Calculated properties

3C-SiC (#216), Ca dopant on a C site, 1E20 defects/cm3, defect charge +3 e, 1 unpaired e⁻, Ca relaxed away from the ideal site, free-carrier scattering not included by HSE06 (partly with r2SCAN force constants) + T-matrix and Boltzmann transport (remark: the same calculation in r2SCAN missed its lab check on dopants that give free carriers; the defect's scattering is probably a little low; leaves out scattering by the defect's spin or reorientation; may not be converged in the phonon mesh; from a small supercell, whose images affect the defect strongly) => lattice thermal conductivity at 300 K (with only the defect's force-constant change) 174 W/(m K)